DFT results

PBE0-D3(BJ) gives the gas-phase reaction ZnEt2 → ZnHEt + C2H4 a magnitude of the transition state's imaginary frequency of 773 cm-1, a C-H distance in the transition state (breaking bond) of 1.673 Å, a Zn-C distance in the transition state (breaking bond) of 2.101 Å and a Zn-H distance in the transition state (forming bond) of 1.663 Å.